HSE06@PBE predicts that AlBNP in P-6m2 ((0001) plane strained biaxially by +2%) has a computed direct gap E_g,dir of 0.833 eV. PBE0@PBE gives KAlGeO4 in P31c a computed direct gap E_g,dir of 6.466 eV. r2SCAN predicts that InAlO3 in R32 ((0001) plane strained biaxially by +0.5%) has a computed direct gap E_g,dir of 3.459 eV. HSE06@PBE gives WO3 in Pm-3m a computed direct gap E_g,dir of 3.172 eV. In experiments on WO3 (P21/c), the smallest direct gap is 3.5 eV (direct optical gap, photoelectrochemical). PBE0@PBE gives rock salt sodium bromide (+3% [001] uniaxial strain, lateral dimensions fixed) a computed direct gap E_g,dir of 5.859 eV. In experiments on unstrained NaBr (NaCl structure, Fm-3m), the band gap is 7.5 eV. LDA gives ordered Mg0.75Zn0.25O in Pm-3m a computed direct gap E_g,dir of 3.715 eV. PBE predicts that GeSi5N8 in Pm has a computed direct gap E_g,dir of 4.048 eV. GW (G0W0@PBE) gives zirconia in P42/nmc ((110) plane strained biaxially by -1.2%) a computed direct gap E_g,dir of 5.511 eV. Experiment gives ZrO2 (tetragonal, P42/nmc) a smallest direct gap of 5.87 eV (film, nanostructure, 5 nm layers in Al2O3 nanolaminate, Al2O3 absorption subtracted, optical transmission and reflection).